Calculations on the (10-2) facet of titanium tritelluride (space group P21/m) with r2SCAN+rVV10 yield a work function Φ of 4.61 eV.

Calculations on the (201) surface of CaAg2Ga (space group Pnma) with DFT (r2SCAN) yield a work function Φ of 3.60 eV.

With r2SCAN+rVV10, we obtain for the (201) facet of RbIn2As2 (space group C2/m) a work function Φ of 3.93 eV.

With r2SCAN+rVV10, we obtain for the (011) facet of Ag2SbSe3 (space group Pnma) a work function Φ of 5.09 eV.